DFT results

Task: estimate the r²SCAN on r²SCAN+rVV10 geometries result for a Cl atom (in ClH2Si; bonded to Si, and to La of the surface) of reacted SiH2Cl2 (split into ClH2Si (on La and O) and Cl (on La)) on unfunctionalized (0001) face of hexagonal La2O3 (coverage 0.83 per nm²) (remark: other products may be lower).
Answer: Cl Bader charge (ground state) -0.78 e

Task: estimate the r²SCAN on r²SCAN+rVV10 geometries result for a Cl atom (in Cl4Ta; bonded to Ta, and to Hf of the surface; one of 2 alike) of reacted TaCl5 (split into Cl4Ta (on Hf and O) and Cl (on Hf)) on clean m-HfO2(001) (coverage 0.95 per nm²) (remark: the surface is metastable, as it has a lower form; other products may be lower).
Answer: Cl Bader charge (ground state) -0.59 e, final-state partial charge on Cl from Bader analysis, including the charge of the core hole 0.06 e, adsorbate Bader electron gain in the core-hole state (overstates charge transfer) 0.21 and initial-state Cl 2p3/2 CLS range over like atoms (max − min) 0.17 eV